Calculated properties

- gaseous [Ir(CO)4]2: PBE0-D3(BJ) permanent dipole moment 0.00 D, HOMO level -6.61 eV, theoretical ΔE_HOMO-LUMO 4.43 eV, zero-point correction 178.2 kJ mol⁻¹, S⦵(298 K) 625 J/(mol K), strongest IR band position (harmonic) 2131 1/cm
- gaseous Ru(Si(OSiH3)3)Cp(CO)2: ωB97X-D3(BJ) permanent dipole moment 3.87 D
- gaseous Hf(NH2)2(NMe2)2: PBE0-D3(BJ) permanent dipole moment 0.27 D, HOMO level -5.97 eV, theoretical ΔE_HOMO-LUMO 5.61 eV, zero-point correction 555.1 kJ mol⁻¹, S⦵(298 K) 526 J/(mol K), strongest IR band position (harmonic) 2965 1/cm
- gaseous Ag(dmamp), dmamp: 1-dimethylamino-2-methyl-2-propoxo: PBE0-D3(BJ) permanent dipole moment 4.85 D, HOMO level -5.61 eV, theoretical ΔE_HOMO-LUMO 3.58 eV, zero-point correction 521.6 kJ mol⁻¹, S⦵(298 K) 440 J/(mol K), strongest IR band position (harmonic) 2978 1/cm
- gaseous ZnCl2(C2H4): PBE0-D3(BJ) permanent dipole moment 3.64 D, HOMO level -8.52 eV, theoretical ΔE_HOMO-LUMO 6.56 eV, zero-point correction 145.0 kJ mol⁻¹, S⦵(298 K) 381 J/(mol K), strongest IR band position (harmonic) 1034 1/cm
- gaseous AlMeCl2(PMe3): PBE0-D3(BJ) permanent dipole moment 6.93 D, HOMO level -7.47 eV, theoretical ΔE_HOMO-LUMO 6.87 eV, zero-point correction 402.9 kJ mol⁻¹, S⦵(298 K) 491 J/(mol K), strongest IR band position (harmonic) 661 1/cm
- gaseous Zr(C6H10NO2)2(OtBu)2 (C6H10NO2 has SMILES CC([O-])=CC(=O)N(C)C), from the crystal with space group C2/c, 2 formula units per primitive cell, hypothetical packing copied from the Ti analogue: rev-vdW-DF2 total dipole moment 8.58 D, harmonic wavenumber of the lowest-frequency vibrational mode 12 1/cm, average zirconium–oxygen bond length 2.101 Å
- gaseous Ru(cyclo[C(CH(CH2)(CH3))CHCHC(CH3)CHCH])(tmm), tmm: trimethylenemethane: ωB97X-D3(BJ) permanent dipole moment 2.60 D
- gaseous OsO3: PBE0-D3(BJ) permanent dipole moment 0.00 D, HOMO level -9.09 eV, theoretical ΔE_HOMO-LUMO 4.77 eV, zero-point correction 23.7 kJ mol⁻¹, S⦵(298 K) 289 J/(mol K), strongest IR band position (harmonic) 1039 1/cm
- gaseous BCl2(OEt): PBE0-D3(BJ) permanent dipole moment 2.62 D, HOMO level -8.87 eV, theoretical ΔE_HOMO-LUMO 8.53 eV, zero-point correction 205.6 kJ mol⁻¹, S⦵(298 K) 361 J/(mol K), strongest IR band position (harmonic) 970 1/cm
- gaseous Mg(OEt)2: PBE0-D3(BJ) permanent dipole moment 0.02 D, HOMO level -7.03 eV, theoretical ΔE_HOMO-LUMO 5.98 eV, zero-point correction 366.2 kJ mol⁻¹, S⦵(298 K) 426 J/(mol K), strongest IR band position (harmonic) 1283 1/cm
- gaseous SiBrI2, name: bromodiiodosilyl radical: ωB97M-V without VV10//ωB97X-D3(BJ) total dipole moment 0.40 D
- gaseous ReBr, name: rhenium monobromide: ωB97M-V without VV10//ωB97X-D3(BJ) (remark: a ground state's spin is unsure) total dipole moment 2.21 D
- isolated system of one neutral rhenium atom and one neutral mercury atom, lowest-energy state found, μ > 0 for Hg(δ+) polarity: scalar-relativistic r²SCAN electric dipole moment at an internuclear distance of 1 Å -0.46 D, electric dipole moment at an internuclear distance of 1.1 Å -0.81 D, electric dipole moment at an internuclear distance of 1.2 Å -1.31 D, electric dipole moment at an internuclear distance of 1.3 Å -1.69 D, electric dipole moment at an internuclear distance of 1.4 Å -1.47 D, electric dipole moment at an internuclear distance of 1.5 Å 0.17 D
- gaseous [Sc(OH)3]2: PBE0-D3(BJ) permanent dipole moment 0.03 D, HOMO level -8.23 eV, theoretical ΔE_HOMO-LUMO 7.42 eV, zero-point correction 203.9 kJ mol⁻¹, S⦵(298 K) 507 J/(mol K), strongest IR band position (harmonic) 4024 1/cm
- isolated system of one neutral antimony atom and one neutral barium atom, lowest-energy state found, μ > 0 for Ba(δ+) polarity: scalar-relativistic r²SCAN electric dipole moment at an internuclear distance of 0.8 Å -0.17 D, electric dipole moment at an internuclear distance of 0.9 Å 1.50 D, electric dipole moment at an internuclear distance of 1 Å 1.86 D, electric dipole moment at an internuclear distance of 1.1 Å 3.14 D, electric dipole moment at an internuclear distance of 1.2 Å 4.21 D, electric dipole moment at an internuclear distance of 1.3 Å 4.71 D
- gaseous CdF2: PBE0-D3(BJ) permanent dipole moment 0.01 D, HOMO level -10.13 eV, theoretical ΔE_HOMO-LUMO 7.75 eV, zero-point correction 8.8 kJ mol⁻¹, S⦵(298 K) 263 J/(mol K), strongest IR band position (harmonic) 652 1/cm
- gaseous ZrClBr, name: bromochlorozirconium: ωB97M-V without VV10//ωB97X-D3(BJ) total dipole moment 1.69 D
- gaseous SiHClBrI, name: bromochloroiodosilane: ωB97M-V without VV10//ωB97X-D3(BJ) total dipole moment 0.66 D
- gaseous CF2I2, name: difluorodiiodomethane: ωB97M-V without VV10//ωB97X-D3(BJ) total dipole moment 0.95 D
- gaseous Zr(NMe2)4(SMe2): PBE0-D3(BJ) permanent dipole moment 2.98 D, HOMO level -5.19 eV, theoretical ΔE_HOMO-LUMO 4.84 eV, zero-point correction 1054.5 kJ mol⁻¹, S⦵(298 K) 730 J/(mol K), strongest IR band position (harmonic) 2949 1/cm
- gaseous BH2(NEt2), name: (diethylamino)borane: ωB97M-V without VV10//ωB97X-D3(BJ) total dipole moment 2.04 D
- gaseous AlH2(Me-amd), Me-amd: N,N'-dimethylacetamidinate: PBE0-D3(BJ) permanent electric dipole moment 4.54 D, HOMO energy -6.38 eV, theoretical E_LUMO − E_HOMO 5.97 eV, vibrational zero-point energy 382.1 kJ mol⁻¹, standard absolute entropy, 298 K 404 J/(mol K)
- gaseous SiCl3(NHMe): PBE0-D3(BJ) permanent dipole moment 2.57 D, HOMO level -7.68 eV, theoretical ΔE_HOMO-LUMO 7.25 eV, zero-point correction 158.7 kJ mol⁻¹, S⦵(298 K) 395 J/(mol K), strongest IR band position (harmonic) 588 1/cm
- gaseous HfF2, name: hafnium difluoride: ωB97M-V without VV10//ωB97X-D3(BJ) (remark: the spin-orbit correction may lower a closed shell slightly too much) total dipole moment 1.17 D
- gaseous CF: PBE0-D3(BJ) permanent dipole moment 0.80 D, HOMO level -6.26 eV, theoretical ΔE_HOMO-LUMO 3.47 eV, zero-point correction 8.0 kJ mol⁻¹, S⦵(298 K) 213 J/(mol K), strongest IR band position (harmonic) 1331 1/cm
- gaseous HfCl3(OPh): PBE0-D3(BJ) permanent dipole moment 2.55 D, HOMO level -7.20 eV, theoretical ΔE_HOMO-LUMO 5.66 eV, zero-point correction 258.2 kJ mol⁻¹, S⦵(298 K) 496 J/(mol K), strongest IR band position (harmonic) 1320 1/cm
- gaseous Co(tmeda)(SiH3)Cl, tmeda: tetramethylethylenediamine: ωB97X-D3(BJ) permanent dipole moment 8.72 D
- isolated system of one neutral fluorine atom and one neutral strontium atom, lowest-energy state found, μ > 0 for Sr(δ+) polarity: scalar-relativistic r²SCAN electric dipole moment at an internuclear distance of 1.6 Å 0.40 D, electric dipole moment at an internuclear distance of 1.8 Å 1.64 D
- gaseous Mn(EtCp)2, name: bis(ethylcyclopentadienyl)manganese: ωB97M-V without VV10//ωB97X-D3(BJ) (remark: a ground state's spin is unsure) total dipole moment 0.79 D
- isolated system of one neutral vanadium atom and one neutral nickel atom, lowest-energy state found, μ > 0 for Ni(δ+) polarity: scalar-relativistic r²SCAN electric dipole moment at an internuclear distance of 1.1 Å -3.39 D, electric dipole moment at an internuclear distance of 1.2 Å -0.65 D, electric dipole moment at an internuclear distance of 1.3 Å -0.82 D, electric dipole moment at an internuclear distance of 1.4 Å -1.04 D, electric dipole moment at an internuclear distance of 1.5 Å -1.31 D, electric dipole moment at an internuclear distance of 1.6 Å -1.56 D
- gaseous GaF3, name: gallium trifluoride: ωB97M-V without VV10//ωB97X-D3(BJ) total dipole moment 0.01 D